{"compound": "zinc-blende gallium(III) antimonide", "system": "V_{Sb}-Ga_{Sb} pair, charge -1", "method": "r²SCAN", "remark": "such values missed their lab check, which had only other elements; one k-point can split like atoms by about 0.3 eV", "Sb 3d XPS binding energy shift from the pristine host (initial-state approximation, one atom 5.6 Å away from the defect center) [eV]": -0.28, "Sb 3d binding energy shift from the defect-free crystal in the initial-state approximation, for one atom 5.7 Å from the defect centre (lower value of 2 site types at this distance) [eV]": -0.28, "initial-state Sb 3d core-level binding energy shift relative to the pristine crystal for an atom 5.7 Å from the defect center (higher value of 2 inequivalent site types at that distance) [eV]": -0.18, "Sb 3d binding energy shift from the defect-free crystal in the initial-state approximation, for one atom 6.4 Å from the defect centre (lower value of 2 site types at this distance) [eV]": -0.24, "initial-state Sb 3d core-level binding energy shift relative to the pristine crystal for an atom 6.4 Å from the defect center (higher value of 2 inequivalent site types at that distance) [eV]": -0.16}